DFT results

At the r2SCAN level, AlIn2N2 [Pmc2_1] shows a net moment of 0.00 μB per atom.
According to r2SCAN+rVV10, Y3CuAs2O2 [P21/m] has an energy of formation of -2.34 eV per atom.
According to derived from r2SCAN and from AFQMC on cohesion (with the RPA's size correction), Al2CuPN4 [Pmn2_1] has a cohesive energy by AFQMC per volume of 0.521 eV/Å³.
According to r2SCAN, SnCoMn2Ti2 [P-3m1] has a net moment of 0.85 μB per atom.